Calculated properties

hybrid DFT (HSE06) run on Cu2TlInS4 (space group I-4), Ti substituting for In, 1 in 4 finished: calculated widest gap near the Fermi level = 0.619 eV, calculated gap between filled and empty levels = 0.000 eV